First-principles data

* diamond cubic elemental silicon, nitrogen–nitrogen complex (N_{Si}–N_{Si}), charge 0, D3d symmetry: PBEsol at r²SCAN's lattice average distance between the other of the two defect N atoms and its 3 neighbouring Si atoms in a supercell of 64 lattice sites sampled at a single k-point 1.837 angstrom, mean N–Si distance (one N of the defect pair to 3 Si neighbours, 64-site cell, 1 k-point) 1.837 angstrom